Compound & Space group & System & Theory & Result \\
\hline
Nb3Au & Pm-3n, cubic & (110) slab & r2SCAN+rVV10 & surface formation energy 2.83 J/m^2 \\
Sc5TlGa2 & I4/mcm, tetragonal & (112) slab & DFT (r2SCAN) & electron work function 3.02 eV \\